Simulation summary

1. complex between the products Ni(CH2CHCH2)I and CH3CHCH2 of the gas-phase Ni(CH2CHCH2)2 + HI protolysis, singlet: ωB97M-V//ωB97X-D3(BJ) (remark: not checked against measurements) enthalpy at 298 K relative to the separated reactants -136.1 kJ/mol
2. zinc-blende cadmium telluride (F-43m, no. 216), substitutional Zn impurity at the Cd site, charge 0, atom: Te with 1 Zn at 2.68 Å and 3 Cd at 2.85 Å, 2.7 Å from the defect: r2SCAN meta-GGA Bader charge of Te (ground state) -0.60 e, change in the Bader charge of Te (from the perfect crystal) 0.01 e